First-principles data

amorphous InGaZnO4 (cooled at 3 K/ps), O atom (bonded to 1 In and 2 Ga at 1.84 to 2.09 Å), defect-free, quenched sample 7 / r2SCAN with semicore states (remark: such values missed their lab check; a learned potential made the glass) / ¹⁷O QCC (C_Q): 5.88 MHz